Simulation summary

r2SCAN predicts that Ti3Be7Si2 (Cm) has a formation energy of -0.4 eV/atom.
r2SCAN+U predicts that Cu3InO6 (Cmmm) has a bulk modulus of 187 GPa.
r2SCAN+rVV10, from the Fermi surface predicts that ThSn2N (P4/nmm) has a mean plasma frequency of 3.82 eV.
r2SCAN gives ErIrBe4 (F-43m) a shear modulus of 68 GPa and a Young's modulus of 177 GPa.
r2SCAN gives a Ba2HgGe(111) slab (Fm-3m) an ionization energy of 2.3 eV.
HSE06+D3 predicts that HgSb2 (R-3m) has a volume of 29 Å³/atom.
r2SCAN+rVV10 predicts that Sr4Ga8Ge15 (I-42m) has a lattice thermal conductivity in its best direction at 300 K by the Boltzmann equation in r2SCAN of 1.22 W/(m K).
r2SCAN gives Pd3Pt5Se8 (Pmmm) a free path beyond which half of the heat is carried at 300 K by the Boltzmann equation in r2SCAN of 105.0 nm, a share of the heat-carrying phonons' scattering that is by four-phonon collisions at 300 K by the Boltzmann equation in r2SCAN of 12.1 % and a share of the lattice thermal conductivity in r2SCAN at 300 K that is left in grains of 50 nm of 37 %.
r2SCANh predicts that Cu2BeSiTe4 (I-4) has a formation energy of -0.3 eV/atom.
r2SCAN predicts that Li8TaNb7O24 (R3) has a density of 4.99 g/cm³, an energy above competing phases of 0 meV/atom and a cohesive energy of 6.16 eV/atom.
r2SCAN gives Cu7Zn2Al (Cmmm) a net magnetic moment of 0.0 μB/atom.
r2SCAN gives the (11-20) surface of BeGaBO4 (R-3) a surface energy of 1.0 J/m2.